Computed values

Crystal	Symmetry	Theory	Theoretical minimum direct band gap [eV]
Cd2MoWO8	No. 82	B1WC	4.111